Al<sub>2</sub>InGaPSb<sub>3</sub> (No. 38) by PET-MAD-S 1.6 (machine-learned potential) → lowest optical phonon at the zone centre (negative if imaginary) 28.35 cm⁻¹
IrNiPb<sub>4</sub> (No. 123) by HISS → lowest optical phonon at the zone centre (negative if imaginary) 40.16 cm⁻¹